Computed values

formula & space group & functional & volume [Å³ per atom] \\
\hline
Pb2CdI6 & P-31m & rev-vdW-DF2 & 41.0 \\
BaSrPd2P2 & P-3m1 & r2SCAN+SOC & 23.2 \\
orthorhombic Ti2N2S & Cmc21 & DFT-PBEsol & 17.7 \\
SrCuGaSi2 & I-4m2 & DFT-r2SCAN & 18.4 \\